Computed values

| formula | symmetry | system | method | calculated smallest direct gap [eV] |
|---|---|---|---|---|
| Ge5Si3 | R3m | +2.4% uniaxial strain along [11-20] | r2SCAN meta-GGA | 0.673 |
| O1-NiO2 | - | +3% shear strain between [11-20] and [0001] | MS0 | 1.947 |